With HSE06, we obtain for the Vac(Ba)^0 defect in Li3Ba2NbN4 (C2/c) (periodic cell with 60 atoms) a calculated widest DOS gap near the Fermi level EF of 2.520 eV, a total magnetization of the cell of 2 μ_B and a max. atomic spin moment ms of 0.485 μ_B.

Calculations on Ba2NCl (R-3m) with DD-PBE0 yield a calculated widest DOS gap near the Fermi level EF of 2.415 eV and a calculated gap between the highest occupied and lowest unoccupied levels of 2.415 eV.

With DD-r2SCANH, we obtain for the N(i)^0 defect in Ca3AsP2 (P-62m) (periodic cell with 36 atoms) (remark: doubtful) a calculated widest DOS gap near the Fermi level EF of 0.813 eV and a calculated gap between the highest occupied and lowest unoccupied levels of 0.813 eV.

Calculations on Cl substituting for Se in PbSe2 (Pa-3) (1 in 16) with HSE06 yield a calculated widest DOS gap near the Fermi level EF of 1.061 eV and a calculated gap between the highest occupied and lowest unoccupied levels of 0.000 eV.

With r²SCAN, we obtain for the Vac(Cl)^0 defect in a sheet of CuC4N2H4Cl2 (periodic cell with 26 atoms) a calculated widest DOS gap near the Fermi level EF of 0.452 eV and a calculated gap between the highest occupied and lowest unoccupied levels of 0.233 eV.

Calculations on the Al(Sn) defect in Pb5SnS5Te (P3m1) (1 of 4 replaced) with SOGGA (remark: doubtful: the cells may differ in a second way, such as a distortion that only some of them made, so their differences needn't come from the stated change) yield a calculated widest DOS gap near the Fermi level EF of 0.539 eV.

With HSE06+D3(BJ), we obtain for Ga5Al3Te3Se5 (P3m1) a calculated widest DOS gap near the Fermi level EF of 1.236 eV and a calculated gap between the highest occupied and lowest unoccupied levels of 1.236 eV.

Calculations on BaSrSnO4 (Cmcm) with B1WC yield a calculated widest DOS gap near the Fermi level EF of 4.189 eV and a calculated gap between the highest occupied and lowest unoccupied levels of 4.189 eV.

Calculations on Ni substituting for Co in Be4CoAl (F-43m) (1 in 8) with r²SCAN yield a calculated widest DOS gap near the Fermi level EF of 0.380 eV and a calculated gap between the highest occupied and lowest unoccupied levels of 0.000 eV.

Calculations on SrLaFeSnO6 (Pc) with DD-RSH-CAM (remark: not the ground state) yield a calculated widest DOS gap near the Fermi level EF of 5.532 eV, a calculated gap between the highest occupied and lowest unoccupied levels of 5.532 eV and a max. atomic spin moment ms of 4.391 μ_B.

As measured, LuVO4 (I41/amd) has a band gap of 3.8 eV (single crystal). With B1WC, we obtain for scheelite-type LuVO4 a calculated widest DOS gap near the Fermi level EF of 4.016 eV and a calculated gap between the highest occupied and lowest unoccupied levels of 4.016 eV.

With mTASK, we obtain for In3GaP2As2 (Fmm2) a calculated widest DOS gap near the Fermi level EF of 1.339 eV and a calculated gap between the highest occupied and lowest unoccupied levels of 1.339 eV.

Experiment gives undoped SiO2 (phase not stated) a band gap of 9.0 eV (300 K). With HSE06, we obtain for N substituting for O (site 2 of 5) in SiO2 (Cmc21) (1 in 16) a calculated widest DOS gap near the Fermi level EF of 3.473 eV, a calculated gap between the highest occupied and lowest unoccupied levels of 2.932 eV, a total magnetization of the cell of 1 μ_B and a max. atomic spin moment ms of 0.614 μ_B.

Calculations on InGaAl4Sb6 (P1) with PBEsol yield a calculated widest DOS gap near the Fermi level EF of 0.525 eV and a calculated gap between the highest occupied and lowest unoccupied levels of 0.525 eV.

Calculations on the H(i)^0 defect in NaLa2FeO6 (R-3) (periodic cell with 30 atoms) with r2SCANh yield a calculated widest DOS gap near the Fermi level EF of 0.809 eV, a calculated gap between the highest occupied and lowest unoccupied levels of 0.478 eV, a total magnetization of the cell of 8 μ_B and a max. atomic spin moment ms of 2.646 μ_B.

Calculations on the Vac(Cd)^0 defect (site 3 of 5) in Cd5Zn3S7Se (P3m1) (periodic cell with 48 atoms) with DD-r2SCANH yield a calculated widest DOS gap near the Fermi level EF of 1.640 eV and a calculated gap between the highest occupied and lowest unoccupied levels of 0.000 eV.